Simulation summary

H/Si(001)-(2×1), band of the Si-B stretch of BH2 bonded to two Si (mixed with the wag of BH2 bonded to two Si; motion of the slab's own bonds; the higher in wavenumber of 2 such; one mode per cell) at the reacting site after the step BH3(g) + H* → BH2* + H2(g) (at a surface Si atom), computational cell 2.4 nm² in area | PBEsol (remark: the product may have lower forms) | harmonic wavenumber 650 cm-1
alpha-cristobalite SiO<sub>2</sub> (101) surface carrying 4.9 × 10¹⁴ single silanols/cm², band of the C-C stretch of CH bonded to two C (mixed with the bend of CH bonded to two C; the highest in wavenumber of 4 such; 2 modes per cell) at the reacting site after the step O-H* + SiPh(OMe)3 → O-SiPh(OMe)2* + MeOH, computational cell 1.6 nm² in area | r²SCAN+rVV10 (remark: such values missed their lab check in r2SCAN+rVV10; the product may have lower forms) | harmonic wavenumber (intensity-weighted mean) 1628 cm-1 | harmonic wavenumber with D in place of H 1592 cm-1